Calculated properties

## amorphous InGaZnO4 (cooled at 270 K/ps), Ga atom (bonded to 5 O; 3.66 Å from the defect) at an O vacancy (charge 0; the missing O was bonded to 1 In and 3 Zn; nearest metals In at 1.4 Å, Zn at 1.7 Å, Zn at 2.1 Å, Zn at 2.4 Å and Ga at 3.7 Å)
HSE06 on r2SCAN geometries results
remark: such values missed their lab check; a learned potential made the glass; the sign means little, as η is near 1
quadrupole coupling C_Q of ⁷¹Ga: 15.7 MHz